{"compound": "amorphous In-Ga-Zn oxide (In:Ga:Zn = 3:2:1)", "system": "O atom (neighbours In at 2.07 Å (which has 4 O), In at 2.26 Å (6 O), In at 2.30 Å (5 O), In at 2.33 Å (5 O); 2.94 Å from the defect) at an O vacancy (charge +1; the missing O was bonded to 3 In; nearest metals In at 2.1 Å, In at 2.4 Å, In at 3.2 Å, In at 3.3 Å and Ga at 3.5 Å)", "method": "HSE06 on r2SCAN geometries", "remark": "not checked against measurements; a learned potential made the glass; it may ionize in a larger cell; this form is never the stable one in HSE06", "isotropic component of the ¹⁷O hyperfine tensor [MHz]": -115, "smallest-magnitude principal component of the oxygen-17 hyperfine interaction [MHz]": -112, "principal value of A(¹⁷O) with the second-largest magnitude [MHz]": -112, "principal value of A(¹⁷O) with the largest magnitude [MHz]": -122}